Cd4Hg4S7Se (space group Pm, no. 6) (+0.5% biaxial strain in the (001) plane) was studied in SevenNet-0 (machine-learned potential), where its strain energy E_s equals 0.263 meV per atom and its average in-plane normal stress (+ tensile, − compressive) equals 0.311 GPa.
Within MACE-MPA-0 (machine-learned potential), HfZr2TiS8 (space group I-42m) (remark: without LO-TO splitting) is found to have an ω_max(Γ) of 332 cm⁻¹.
Measurements on unstrained SiC (phase not stated) find an electron mass of 0.6 m_e. Within DFT-PBEsol, 24R-silicon carbide (+1% biaxial strain in the (0001) plane) is found to have an effective mass of electrons of 0.43 mₑ.
Within SevenNet-l3i5 (machine-learned potential), ordered Sn0.5Ge0.5S (space group R-3m, no. 166) is found to have a bulk elastic modulus of 59 GPa.
Within GFN1-xTB (tight binding), WSSe (space group P-6m2) (+1% biaxial strain in the (0001) plane) is found to have an effective mass of electrons of 0.56 mₑ.
Within DFT-PBE, AgS3 (space group Im-3m, no. 229) is found to have a bulk elastic modulus of 83 GPa.
Within DFT-PBEsol, Cd3SeTe2 (space group P3m1) is found to have a formation energy per atom of -0.43 eV per atom.
Within PET-OMAD-S (machine-learned potential), ordered Hf0.75Zr0.25O2 (space group P-42m, no. 111) (-0.75% biaxial strain in the (001) plane) is found to have a volume of 10.8 Å³/atom.
Rb4GeS4 (space group P-43m, no. 215) (-4.5% biaxial strain in the (001) plane) was studied in SevenNet-0 (machine-learned potential), where its strain energy E_s equals 11.99 meV per atom and its average in-plane normal stress (+ tensile, − compressive) equals -1.440 GPa.
Within PET-MAD-S 1.6 (machine-learned potential), NaPbSi (space group P63/mmc, no. 194) is found to have a formation energy per atom of 0.14 eV per atom.
Within HSEsol, NaCoF4 (space group Cmmm, no. 65) is found to have a net spin moment of 0.67 μB per atom.
Within LDA+U, V2MoSe6 (space group P42/mnm, no. 136) is found to have a density of electronic states g(E) within roughly 0.4 eV on either side of the Fermi level of 0.597 states/eV per atom, a near-E_F spin polarization of 9.18 % and a highest spin magnetic moment among all atomic sites of 1.566 Bohr magnetons.